compound & space group & system & functional & migration energy for three-dimensional diffusion [eV] \\
\hline
tetragonal Ba$_{5}$Sb$_{3}$F & #140 & Ba hopping between interstitial positions, ion charge: 2, path: the easiest that leads in all three directions & r2SCAN+rVV10 on a learned potential's paths & 0.22 \\
orthorhombic Sr$_{2}$SnO$_{4}$ (strontium orthostannate) & #64 & O vacancy hopping, ion charge: -2, path: the easiest that leads in all three directions & r2SCAN on a learned potential's paths & 1.60 \\